Simulation summary

Task: estimate the r2SCAN+rVV10 result for wurtzite ZnO with Co on 16.7% of the cation sites (stress-free, one quasi-random Zn40Co8O48 cell).
Answer: mean Bader charge of Zn 1.29 e, mean Bader charge of Co 1.28 e and mean Bader charge of O -1.29 e